Simulation summary

[HSE06] tetragonal FLaO, fluorine vacancy (remark: further charges may be stable): transition level above valence band (+1/0) = 4.43 eV, transition level below conduction band (+1/0) = 1.94 eV, transition level above valence band (0/-1) = 5.35 eV, transition level below conduction band (0/-1) = 1.02 eV
[r²SCAN with HSE06 band edges] MoO7TeZn2 in No. 4, cobalt-on-zinc substitution, site 2a at 0.02 0 0.26: unpaired electrons (charge 0) = 3, unpaired electrons (charge -1) = 2
[HSE06] N2OSi2 in No. 36, phosphorus-on-silicon substitution paired with a boron-on-silicon substitution (remark: some electrons of B_Si–P_Si(-4) may be the host's own; B_Si–P_Si(-4) may not be converged; the host may rearrange around B_Si–P_Si(-4); some electrons of P_Si(-3) may be the host's own): binding energy (positive if they attract) (Fermi level at the conduction band's bottom) = -1.16 eV
[HSE06] La2O3, S migration by the vacancy mechanism, hexagonal, on O's site, paired with a vacancy of O, charge +2 (remark: this method missed its lab check): migration barrier (within the (0 0 1) plane) = 1.47 eV
[HSE06] FO2Sb in No. 9, interstitial antimony: transition level above valence band (+5/+3) = 0.93 eV, transition level below conduction band (+5/+3) = 2.31 eV, transition level above valence band (+3/+1) = 2.59 eV, transition level below conduction band (+3/+1) = 0.64 eV
[r²SCAN] CsCl-type CoTi, (100) surface, outermost layer half a plane of Co, subsurface Ti: outer atoms move out from slab middle (Co) = -0.26 Å
[r²SCAN with HSE06 band edges] xenotime-type AsO4Sc, silicon-on-arsenic substitution, in the growth that favours it most (remark: further charges may be stable): formation energy with Fermi level at valence band top (charge +1) = 2.17 eV, formation energy with Fermi level at valence band top (charge 0) = 1.89 eV, formation energy with Fermi level at valence band top (charge -1) = 3.31 eV
[r²SCAN] KVO3 in Pbcm, (100) surface, ending in O over O, V and O: surface energy = 0.45 J/m2